First-principles data

Calculations on Ni(CH3N(CH3)CH2C(CH3)O)(dmap) adsorbed on Al-terminated Ni2Al3(10-11) (dmap: 1-dimethylamino-2-propoxide) with rev-vdW-DF2 (remark: a bond is so stretched that an adsorbate may be little more than its pieces) yield a d_max(C-N) within the adsorbate of 1.50 angstrom and an adsorbate Ni–N bond length of 2.12 angstrom. With rev-vdW-DF2, we obtain for Al(N(CH3)2)(iPr-amd) adsorbed on Al-terminated NiAl(100) (iPr-amd: N,N'-diisopropylacetamidinate) a d_max(C-N) within the adsorbate of 1.57 angstrom.